## As2Ir2Sr (No. 139), (100) facet, 6.1 Å slab
DFT (r2SCAN) results
average DOS within approximately ±0.2 eV of the Fermi level: 0.493 states/eV per atom

## Ta2MoPd (P4/mmm), W substituting for Mo, 1 in 8
r²SCAN+rVV10 results
remark: doubtful: it includes the strain energy of another functional's geometry
substitutional energy: 0.3 eV

## AsCa2NZn (No. 123)
BEEF-vdW results
average DOS within approximately ±0.4 eV of the Fermi level: 0.112 states/eV per atom

## Al2As5Ga3InP (No. 146)
r²SCANh results
median of the energy distribution of optical transitions: 4.895 eV

## Co2NiTa (No. 123), neutral Ta vacancy (V_Ta), 32-atom simulation cell
DFT (PBEsol) results
average DOS within approximately ±0.4 eV of the Fermi level: 0.955 states/eV per atom
spin polarization ratio near the Fermi energy: -40.60 %
net spin magnetic moment per cell: 10.53 Bohr magnetons
maximum local spin moment: 0.864 Bohr magnetons

## Ag3AuSe2 (No. 155), (10-10) facet, 8.4 Å slab
DFT (r2SCAN) results
electron affinity χ: 4.8 eV

## KLiS, (100) surface slab, thickness ~13 Å, Cs replacing the outermost K atoms
SCAN+rVV10 results
ionisation energy: 3.6 eV

## GaVZn2 (No. 123), neutral vanadium on the Zn site, 32-atom simulation cell, with respect to the elemental phases
hybrid DFT (HSE06) results
remark: doubtful: it includes the strain energy of another functional's geometry
defect formation energy: 0.2 eV